Q: What does r²SCAN give for CaIn2SiO6 (No. 9) (at 4 GPa) (remark: doubtful)?
A: The directional harmonic mean hole mass ⟨1/mh*⟩⁻¹ is 2.259 m_e.

Q: What does GGA-PBEsol give for PbSi3CGe3 (No. 156)?
A: The V/N is 20.5 Å³/atom.

Q: What does PBEsol+SOC give for Ti2MoGa2 (No. 127)?
A: The computed band gap Eg is 0.00 eV.

Q: What does mBEEF give for ZrCo5 (No. 216)?
A: The net spin moment is 1.20 μB per atom.

Q: What does GGA-PBEsol give for Li2ZnSiTe4 (No. 1)?
A: The directional harmonic mean hole mass ⟨1/mh*⟩⁻¹ is 0.482 m_e.

Q: What does r²SCAN give for KCuS (Cmcm)?
A: The electron band mass is 0.20 m_e.

Q: What does HSE give for ScBi2SeS3Cl (No. 8)?
A: The shortest Cl nearest-neighbour distance is 3.141 Å and the longest Cl–neighbour distance in the first coordination sphere is 4.140 Å.

Q: What does r²SCAN give for KBaMo6Se6 (No. 174)?
A: The enthalpy of formation is -0.92 eV atom⁻¹.